Calculated properties

crystal & space group & system & theory & remark & result \\
\hline
Sn2TiTe6 & P-31m & - & rev-vdW-DF2 & doubtful & c 5.838 angstrom \\
(100)-oriented Ba3Al2Sn2 surface & #71 & 11.4 Å slab & BEEF-vdW & - & work function 3.29 eV \\
CrRuFeGe & #160 & neutral Ge vacancy (VGe), 32 atoms/cell & PBEsol+DMFT & - & maximum long-time d-shell magnetic moment in the paramagnetic phase 2.301 Bohr magnetons; highest instantaneous on-site magnetic moment of the d electrons 2.822 Bohr magnetons \\
Ta7V6 & #166 & - & HSE & - & near-Fermi-level density of states (DOS, window half-width ≈ 0.4 eV) 0.707 states/eV per atom \\
(110)-oriented TaNbNi surface & #69 & 8.4 Å slab & HSE12s & - & work function 4.09 eV \\
Sc5As4Se & #71 & neutral O interstitial (O_i), 30 atoms/cell & HSE & - & near-Fermi-level density of states (DOS, window half-width ≈ 0.4 eV) 0.112 states/eV per atom \\
Zr3Ag5 & - & film with its surfaces parallel to the (110) planes, roughly 7 Å in thickness, outermost Ag sites occupied by Mg & HSE & - & near-Fermi-level density of states (DOS, window half-width ≈ 0.2 eV) 0.598 states/eV per atom \\
(001)-oriented UTcC2 surface & #62 & 11.0 Å slab & r2SCAN+SOC & - & work function 4.71 eV \\